DFT results

PBEsol predicts that Rb₂Pd₃Se₄ (Fmmm, No. 69) has a formation enthalpy of -0.71 eV per atom.
r2SCAN+D3(BJ) gives ordered TiSSe₀.₅Te₀.₅ (P3m1, No. 156) a crystallographic density D_x of 4.700 g/cm^3, a mean nearest-neighbour (NN) spacing of 2.515 Å, a cell parameter a of 3.508 Å, a unit-cell edge length c of 12.14 Å and a Ti-site bond length averaged over the 6 nearest neighbours of 2.538 Å.